Computed values

Formula, Symmetry, Method, Remark, Excess enthalpy over a mechanical mixture of Cmmm CsK3Cl4 and Cmmm CsLi3Cl4 [meV/atom]
ordered Cs0.25K0.25Li0.5Cl, Cmmm, MACE-MPA-0 (machine-learned potential), doubtful: the cell and its end members may not have kept one structure, 113.7